Calculated properties

According to DFT-r2SCAN, an O atom (of a hydroxyl; neighbours Ga at 1.89 Å (which has 5 O), Ga at 1.89 Å (4 O); H at 1.001 Å; 1.0 Å from the defect) at interstitial H (charge -1; as a hydroxyl; nearest metals Ga at 2.4 Å, Ga at 2.5 Å, Ga at 2.5 Å, Ga at 2.6 Å and Zn at 2.6 Å) in amorphous Ga-Zn oxide (Ga:Zn = 5:1) (remark: not checked against measurements; a learned potential made the glass; metals trap two of the electrons; includes a lasting rearrangement of the glass; without the cell's charged background, about 0.2 eV higher per unit of positive charge; with the core hole its sign may differ) has an initial-state O 1s core-level shift (CLS) from the mean O binding energy in the defect-free film of 0.75 eV and a change in the atom's initial-state O 1s binding energy on introducing the defect of 1.26 eV.

At the DFT-r2SCAN level, an O atom (bonded to 1 In, 1 Ga and 2 Zn; 3.35 Å from the defect) at interstitial H (charge -1; as H on metal; nearest metals Zn at 1.7 Å, In at 2.0 Å, Ga at 3.0 Å, In at 3.3 Å and Zn at 3.4 Å) in non-crystalline In–Ga–Zn oxide with [In]:[Ga]:[Zn] = 3:2:1 (remark: not checked against measurements; a learned potential made the glass; usually not the lowest form at this charge; includes a lasting rearrangement of the glass; without the cell's charged background, about 0.2 eV higher per unit of positive charge; with the core hole its sign may differ) shows an initial-state O 1s core-level shift (CLS) from the mean O binding energy in the defect-free film of -0.01 eV and a change in the atom's initial-state O 1s binding energy on introducing the defect of 0.07 eV.

According to DFT-r2SCAN, an O atom (neighbours Ga at 1.84 Å (which has 4 O), In at 2.01 Å (4 O), In at 2.31 Å (6 O)) in non-crystalline In–Ga–Zn oxide with [In]:[Ga]:[Zn] = 2:1:3 (defect-free, quenched sample 6) (remark: not checked against measurements; a learned potential made the glass) has an initial-state O 1s core-level shift (CLS) from the mean O binding energy in the defect-free film of 0.07 eV.

According to DFT-r2SCAN, an O atom (bonded to 1 In and 3 Zn; 3.49 Å from the defect) at interstitial H (charge -1; as H on metal; nearest metals Zn at 1.6 Å, Zn at 1.7 Å, In at 3.0 Å, Zn at 3.0 Å and In at 3.1 Å) in amorphous In-Zn-O with In:Zn = 1:3 (remark: not checked against measurements; a learned potential made the glass; the structure isn't a minimum in HSE06; usually not the lowest form at this charge; without the cell's charged background, about 0.2 eV higher per unit of positive charge; with the core hole its sign may differ) has an initial-state O 1s core-level shift (CLS) from the mean O binding energy in the defect-free film of 0.37 eV and a change in the atom's initial-state O 1s binding energy on introducing the defect of 0.24 eV.

At the DFT-r2SCAN level, an O atom (bonded to 3 In; 2.51 Å from the defect) at an O vacancy (charge +2; the missing O was bonded to 4 In and 1 Zn; nearest metals In at 2.3 Å, In at 2.3 Å, Zn at 2.4 Å, In at 2.4 Å and In at 2.5 Å) in amorphous In-Zn-O with In:Zn = 2:1 (remark: not checked against measurements; a learned potential made the glass; without the cell's charged background, about 0.2 eV higher per unit of positive charge; with the core hole its sign may differ) shows an initial-state O 1s core-level shift (CLS) from the mean O binding energy in the defect-free film of 0.28 eV and a change in the atom's initial-state O 1s binding energy on introducing the defect of 0.15 eV.

According to DFT-r2SCAN, an O atom (bonded to 3 Ga; 3.80 Å from the defect) at an O vacancy holding two H (charge +2; as one H on metal and a hydroxyl; the missing O was bonded to 2 Ga and 1 Zn; nearest metals Ga at 1.8 Å, Ga at 1.9 Å, Zn at 2.6 Å, Ga at 2.9 Å and Ga at 3.7 Å) in non-crystalline In–Ga–Zn oxide with [In]:[Ga]:[Zn] = 1:4:1 (remark: not checked against measurements; a learned potential made the glass; without the cell's charged background, about 0.2 eV higher per unit of positive charge; with the core hole its sign may differ) has an initial-state O 1s core-level shift (CLS) from the mean O binding energy in the defect-free film of 0.88 eV and a change in the atom's initial-state O 1s binding energy on introducing the defect of 0.31 eV.

At the DFT-r2SCAN level, an O atom (bonded to 1 In and 2 Ga; 2.61 Å from the defect) at an O vacancy (charge +2; the missing O was bonded to 4 In; nearest metals In at 2.2 Å, In at 2.4 Å, In at 2.6 Å, In at 2.7 Å and In at 3.5 Å) in amorphous In-Ga-O with In:Ga = 2:1 (remark: not checked against measurements; a learned potential made the glass; without the cell's charged background, about 0.2 eV higher per unit of positive charge; with the core hole its sign may differ) shows an initial-state O 1s core-level shift (CLS) from the mean O binding energy in the defect-free film of 0.12 eV and a change in the atom's initial-state O 1s binding energy on introducing the defect of 0.70 eV.

According to DFT-r2SCAN, an O atom (bonded to 2 Ga and 1 Zn; 3.37 Å from the defect) at an O vacancy (charge 0; the missing O was bonded to 1 Ga and 3 Zn; nearest metals Zn at 1.7 Å, Zn at 1.8 Å, Zn at 1.9 Å, Ga at 3.0 Å and Zn at 3.2 Å) in amorphous Ga-Zn oxide (Ga:Zn = 1:2) (remark: not checked against measurements; a learned potential made the glass; includes a lasting rearrangement of the glass; with the core hole its sign may differ) has an initial-state O 1s core-level shift (CLS) from the mean O binding energy in the defect-free film of -0.11 eV and a change in the atom's initial-state O 1s binding energy on introducing the defect of -0.22 eV.

According to DFT-r2SCAN, an O atom (bonded to 1 In, 1 Ga and 1 Zn; 2.89 Å from the defect) at an O vacancy (charge 0; the missing O was bonded to 2 In and 1 Ga; nearest metals In at 1.5 Å, Ga at 1.7 Å, Zn at 2.5 Å, In at 2.7 Å and Ga at 3.0 Å) in low-density amorphous structure of InGaZnO₄ at 4.75 grams per cubic centimetre (remark: not checked against measurements; a learned potential made the glass; includes a lasting rearrangement of the glass; with the core hole its sign may differ) has an initial-state O 1s core-level shift (CLS) from the mean O binding energy in the defect-free film of -0.15 eV and a change in the atom's initial-state O 1s binding energy on introducing the defect of -0.17 eV.

At the DFT-r2SCAN level, an O atom (bonded to 3 Ga; 2.84 Å from the defect) at interstitial H (charge +1; as a hydroxyl; nearest metals Ga at 2.4 Å, Ga at 2.4 Å, Ga at 2.8 Å, Ga at 3.0 Å and Ga at 3.3 Å) in Ga₂O₃ in the amorphous state (remark: not checked against measurements; a learned potential made the glass; without the cell's charged background, about 0.2 eV higher per unit of positive charge; with the core hole its sign may differ) shows an initial-state O 1s core-level shift (CLS) from the mean O binding energy in the defect-free film of -0.03 eV and a change in the atom's initial-state O 1s binding energy on introducing the defect of 0.03 eV.

At the DFT-r2SCAN level, an O atom (bonded to 3 Ga; 2.85 Å from the defect) at an O vacancy holding one H (charge +1; as H on metal; the missing O was bonded to 1 In and 2 Ga; nearest metals Ga at 1.7 Å, In at 2.2 Å, Ga at 2.4 Å, In at 3.2 Å and Ga at 3.6 Å) in amorphous In-Ga-O with In:Ga = 1:2 (remark: not checked against measurements; a learned potential made the glass; without the cell's charged background, about 0.2 eV higher per unit of positive charge; with the core hole its sign may differ) shows an initial-state O 1s core-level shift (CLS) from the mean O binding energy in the defect-free film of 0.17 eV and a change in the atom's initial-state O 1s binding energy on introducing the defect of 0.10 eV.

At the DFT-r2SCAN level, an O atom (bonded to 2 In and 2 Zn; 3.48 Å from the defect) at interstitial H (charge -1; as H on metal; nearest metals Zn at 1.7 Å, Zn at 2.0 Å, In at 2.0 Å, In at 2.8 Å and Zn at 3.3 Å) in amorphous In-Zn-O with In:Zn = 1:2 (remark: not checked against measurements; a learned potential made the glass; it may ionize in a larger cell; usually not the lowest form at this charge; without the cell's charged background, about 0.2 eV higher per unit of positive charge; with the core hole its sign may differ) shows an initial-state O 1s core-level shift (CLS) from the mean O binding energy in the defect-free film of -0.09 eV and a change in the atom's initial-state O 1s binding energy on introducing the defect of -0.13 eV.

According to DFT-r2SCAN, an O atom (bonded to 1 Ga and 2 Zn; 2.53 Å from the defect) at interstitial H (charge -1; as H on metal; nearest metals Ga at 1.6 Å, Ga at 1.8 Å, Ga at 2.8 Å, In at 3.0 Å and Ga at 3.2 Å) in amorphous In-Ga-Zn oxide (In:Ga:Zn = 1:2:1) (remark: not checked against measurements; a learned potential made the glass; usually not the lowest form at this charge; without the cell's charged background, about 0.2 eV higher per unit of positive charge; with the core hole its sign may differ) has an initial-state O 1s core-level shift (CLS) from the mean O binding energy in the defect-free film of -0.44 eV and a change in the atom's initial-state O 1s binding energy on introducing the defect of -0.20 eV.

According to DFT-r2SCAN, an O atom (bonded to 1 Ga and 3 Zn; 3.68 Å from the defect) at an O vacancy (charge +2; the missing O was bonded to 4 Zn; nearest metals Zn at 2.3 Å, Zn at 2.5 Å, Zn at 2.7 Å, Zn at 2.7 Å and Ga at 3.3 Å) in amorphous Ga-Zn-O with Ga:Zn = 1:1 (remark: not checked against measurements; a learned potential made the glass; without the cell's charged background, about 0.2 eV higher per unit of positive charge; with the core hole its sign may differ) has an initial-state O 1s core-level shift (CLS) from the mean O binding energy in the defect-free film of -0.48 eV and a change in the atom's initial-state O 1s binding energy on introducing the defect of -0.16 eV.

At the DFT-r2SCAN level, an O atom (bonded to 1 In and 2 Ga; 2.36 Å from the defect) at an O vacancy with one H 2.1 Å away (charge -1; as H on metal; the missing O was bonded to 1 In and 2 Ga; the metals nearest to the vacant site are Ga at 1.4 Å, In at 1.7 Å, Ga at 2.5 Å, Ga at 3.4 Å and Ga at 3.4 Å) in amorphous In-Ga-O with In:Ga = 1:1 (remark: not checked against measurements; a learned potential made the glass; the structure isn't a minimum in HSE06; metals trap two of the electrons, and in HSE06 such forms are almost never as stable as charge +1; without the cell's charged background, about 0.2 eV higher per unit of positive charge; with the core hole its sign may differ) shows an initial-state O 1s core-level shift (CLS) from the mean O binding energy in the defect-free film of -0.42 eV and a change in the atom's initial-state O 1s binding energy on introducing the defect of -0.58 eV.

According to DFT-r2SCAN, an O atom (bonded to 4 In; 2.46 Å from the defect) at an O vacancy holding one H (charge +1; as H on metal; the missing O was bonded to 4 In; nearest metals In at 2.0 Å, In at 2.4 Å, In at 2.4 Å, In at 2.9 Å and In at 3.4 Å) in amorphous In-Zn-O with In:Zn = 5:1 (remark: not checked against measurements; a learned potential made the glass; without the cell's charged background, about 0.2 eV higher per unit of positive charge; with the core hole its sign may differ) has an initial-state O 1s core-level shift (CLS) from the mean O binding energy in the defect-free film of 0.08 eV and a change in the atom's initial-state O 1s binding energy on introducing the defect of 0.18 eV.

At the DFT-r2SCAN level, an O atom (bonded to 3 In; 3.66 Å from the defect) at an O vacancy with one H 2.7 Å away (charge -1; as H on metal; the missing O was bonded to 1 In, 1 Ga and 1 Zn; the metals nearest to the vacant site are Zn at 1.8 Å, In at 1.8 Å, In at 2.8 Å, In at 2.9 Å and Ga at 3.1 Å) in non-crystalline In–Ga–Zn oxide with [In]:[Ga]:[Zn] = 4:2:3 (remark: not checked against measurements; a learned potential made the glass; metals trap two of the electrons, and in HSE06 such forms are almost never as stable as charge +1; without the cell's charged background, about 0.2 eV higher per unit of positive charge; with the core hole its sign may differ) shows an initial-state O 1s core-level shift (CLS) from the mean O binding energy in the defect-free film of -0.64 eV and a change in the atom's initial-state O 1s binding energy on introducing the defect of -0.27 eV.

At the DFT-r2SCAN level, an O atom (of a hydroxyl; neighbours Zn at 2.07 Å (which has 4 O), In at 2.27 Å (6 O), In at 2.37 Å (6 O); H at 0.970 Å; 0.97 Å from the defect) at interstitial H (charge +1; as a hydroxyl; nearest metals Zn at 2.4 Å, In at 2.7 Å, In at 2.7 Å, In at 2.8 Å and Zn at 2.9 Å) in amorphous In-Ga-Zn oxide (In:Ga:Zn = 2:1:2) (remark: not checked against measurements; a learned potential made the glass; without the cell's charged background, about 0.2 eV higher per unit of positive charge; with the core hole its sign may differ) shows an initial-state O 1s core-level shift (CLS) from the mean O binding energy in the defect-free film of 0.96 eV and a change in the atom's initial-state O 1s binding energy on introducing the defect of 0.82 eV.

At the DFT-r2SCAN level, an O atom (bonded to 3 In and 1 Zn; 3.96 Å from the defect) at an O vacancy with one H 2.1 Å away (charge -1; as H on metal; the missing O was bonded to 3 In and 1 Zn; the metals nearest to the vacant site are In at 1.6 Å, In at 1.8 Å, Zn at 2.4 Å, In at 2.8 Å and In at 3.5 Å) in non-crystalline In–Ga–Zn oxide with [In]:[Ga]:[Zn] = 10:1:1 (remark: not checked against measurements; a learned potential made the glass; it may ionize in a larger cell; metals trap two of the electrons, and in HSE06 such forms are almost never as stable as charge +1; without the cell's charged background, about 0.2 eV higher per unit of positive charge; with the core hole its sign may differ) shows an initial-state O 1s core-level shift (CLS) from the mean O binding energy in the defect-free film of 0.30 eV and a change in the atom's initial-state O 1s binding energy on introducing the defect of 0.12 eV.

At the DFT-r2SCAN level, an O atom (bonded to 4 In; 3.36 Å from the defect) at an O vacancy holding one H (charge +1; as H on metal; the missing O was bonded to 4 In; nearest metals In at 2.3 Å, In at 2.4 Å, In at 2.5 Å, In at 2.5 Å and In at 3.0 Å) in amorphous In2O3 (remark: not checked against measurements; a learned potential made the glass; without the cell's charged background, about 0.2 eV higher per unit of positive charge; with the core hole its sign may differ) shows an initial-state O 1s core-level shift (CLS) from the mean O binding energy in the defect-free film of 0.10 eV and a change in the atom's initial-state O 1s binding energy on introducing the defect of 0.17 eV.

At the DFT-r2SCAN level, an O atom (bonded to 2 Ga and 1 Zn; 3.33 Å from the defect) at an O vacancy holding one H (charge -1; as H on metal; the missing O was bonded to 2 Ga and 1 Zn; nearest metals Ga at 1.4 Å, Zn at 1.8 Å, Ga at 2.2 Å, Ga at 3.1 Å and Ga at 3.2 Å) in amorphous Ga-Zn-O with Ga:Zn = 2:1 (remark: not checked against measurements; a learned potential made the glass; metals trap two of the electrons; without the cell's charged background, about 0.2 eV higher per unit of positive charge; with the core hole its sign may differ) shows an initial-state O 1s core-level shift (CLS) from the mean O binding energy in the defect-free film of -0.07 eV and a change in the atom's initial-state O 1s binding energy on introducing the defect of -0.09 eV.

At the DFT-r2SCAN level, an O atom (bonded to 2 In and 2 Zn; 3.40 Å from the defect) at an O vacancy holding two H (charge +2; as one H on metal and a hydroxyl; the missing O was bonded to 1 In, 1 Ga and 2 Zn; nearest metals Ga at 1.9 Å, Zn at 2.0 Å, In at 2.6 Å, Ga at 3.3 Å and Zn at 3.5 Å) in non-crystalline In–Ga–Zn oxide with [In]:[Ga]:[Zn] = 1:1:4 (remark: not checked against measurements; a learned potential made the glass; the structure isn't a minimum in HSE06; without the cell's charged background, about 0.2 eV higher per unit of positive charge; with the core hole its sign may differ) shows an initial-state O 1s core-level shift (CLS) from the mean O binding energy in the defect-free film of 0.18 eV and a change in the atom's initial-state O 1s binding energy on introducing the defect of 0.16 eV.

According to DFT-r2SCAN, an O atom (bonded to 1 In and 3 Zn; 2.11 Å from the defect) at an O vacancy (charge +2; the missing O was bonded to 1 In and 3 Zn; nearest metals Zn at 2.2 Å, Zn at 2.2 Å, Zn at 2.3 Å, In at 2.4 Å and Zn at 3.0 Å) in non-crystalline In–Ga–Zn oxide with [In]:[Ga]:[Zn] = 1:3:6 (remark: not checked against measurements; a learned potential made the glass; includes a lasting rearrangement of the glass; without the cell's charged background, about 0.2 eV higher per unit of positive charge; with the core hole its sign may differ) has an initial-state O 1s core-level shift (CLS) from the mean O binding energy in the defect-free film of 0.21 eV and a change in the atom's initial-state O 1s binding energy on introducing the defect of 0.21 eV.

At the DFT-r2SCAN level, an O atom (bonded to 3 Ga; 2.88 Å from the defect) at an O vacancy holding two H (charge 0; as two H on metals; the missing O was bonded to 1 In and 2 Ga; nearest metals Ga at 2.0 Å, In at 2.0 Å, Ga at 2.4 Å, Ga at 3.0 Å and Ga at 3.2 Å) in amorphous In-Ga-O with In:Ga = 1:5 (remark: not checked against measurements; a learned potential made the glass; with the core hole its sign may differ) shows an initial-state O 1s core-level shift (CLS) from the mean O binding energy in the defect-free film of 0.27 eV and a change in the atom's initial-state O 1s binding energy on introducing the defect of -0.04 eV.

At the DFT-r2SCAN level, an O atom (bonded to 1 In, 1 Ga and 1 Zn; 3.26 Å from the defect) at interstitial H (charge +1; as a hydroxyl; nearest metals Ga at 2.5 Å, In at 2.7 Å, In at 2.9 Å, Zn at 3.1 Å and Ga at 3.1 Å) in non-crystalline In–Ga–Zn oxide with [In]:[Ga]:[Zn] = 2:3:1 (remark: not checked against measurements; a learned potential made the glass; without the cell's charged background, about 0.2 eV higher per unit of positive charge; with the core hole its sign may differ) shows an initial-state O 1s core-level shift (CLS) from the mean O binding energy in the defect-free film of -0.18 eV and a change in the atom's initial-state O 1s binding energy on introducing the defect of 0.23 eV.

At the DFT-r2SCAN level, an O atom (bonded to 3 In and 1 Zn; 2.89 Å from the defect) at interstitial H (charge -1; as H on metal; nearest metals Zn at 1.6 Å, Zn at 1.6 Å, In at 2.9 Å, In at 2.9 Å and In at 3.2 Å) in amorphous In-Zn oxide (In:Zn = 1:1) (remark: not checked against measurements; a learned potential made the glass; usually not the lowest form at this charge; includes a lasting rearrangement of the glass; without the cell's charged background, about 0.2 eV higher per unit of positive charge; with the core hole its sign may differ) shows an initial-state O 1s core-level shift (CLS) from the mean O binding energy in the defect-free film of 0.21 eV and a change in the atom's initial-state O 1s binding energy on introducing the defect of -0.04 eV.